[PBEsol + Landauer transport] Ti solute at the Σ9 (114)[1-10] STGB in fcc Ir, on Ir sites, solute coverage 3.19 atoms/nm² (remark: the same calculation in r2SCAN missed its lab check on pure metals' clean boundaries; a lower structure may exist; may not be converged): ΔRA relative to the clean boundary = 0.187 fΩ m², areal resistance = 0.730 fΩ m², mean electron reflection probability = 60.1 %, Landauer conductance per unit area = 0.8238 ×10¹⁵ S/m²